Calculated properties

Q: What does HSE give for an ordinary As-As bond with 2 additional fluorine atoms close to the interface between an Al2O3 overlayer and As-terminated GaAs(001) (depth 1.0 Å in the GaAs, upper As-terminated (001) face against Al2O3, interface 1) (remark: one site in one model; the passivant doesn't stay bonded at the defect; the defect moves or rebonds away from this site; not checked against measurements)?
A: The binding energy (positive if bound) relative to 2 separate atoms of interstitial F 8.9 Å into the GaAs (Fermi level at the VBM of GaAs) is 4.72 eV, the binding energy (positive if bound) relative to 2 separate atoms of interstitial F 8.9 Å into the GaAs (Fermi level at mid-gap of GaAs) is 5.40 eV and the binding energy (positive if bound) relative to 2 separate atoms of interstitial F 8.9 Å into the GaAs (Fermi level at the CBM of GaAs) is 5.40 eV.